Simulation summary

DD-PBE0 on HSE06 geometries gives the Al_{Hf} defect in ordered Hf₀.₅Zr₀.₅O₂ (No. 7) (polar orthorhombic phase, Hf and Zr in alternate (001) planes, charge 0, spin 1/2, about C1 symmetry, nucleus: Hf with 7 O at 2.01 to 2.44 Å, 2.44 Å from the atom with the most spin) (remark: a lower, rearranged state exists; the isotropic part lacks core polarization) an isotropic hyperfine coupling constant of ¹⁷⁷Hf of -10.1 MHz and a ¹⁷⁷Hf dipolar HFC A_dip (A∥ = A_iso + 2A_dip) of -0.27 MHz.

r2SCAN on HSE06 geometries predicts that the Oᵢ defect in monoclinic HfO₂ (charge -1, spin 1/2, about C1 symmetry, nucleus: Hf with 7 O at 2.05 to 2.25 Å, 3.17 Å from the atom with the most spin) (remark: this charge is never the stable one; the isotropic part lacks core polarization) has an isotropic hyperfine coupling constant of ¹⁷⁷Hf of -11.0 MHz and a ¹⁷⁷Hf dipolar HFC A_dip (A∥ = A_iso + 2A_dip) of -0.38 MHz.

HSE gives the V_{O} defect in hafnon (HfSiO₄) (charge +1, spin 1/2, about Cs symmetry, nucleus: Hf with 8 O at 2.09 to 2.27 Å, 3.65 Å from the atom with the most spin) (remark: this charge is never the stable one; the isotropic part lacks core polarization) an isotropic hyperfine coupling constant of ¹⁷⁷Hf of 23.4 MHz and a ¹⁷⁷Hf dipolar HFC A_dip (A∥ = A_iso + 2A_dip) of 1.95 MHz.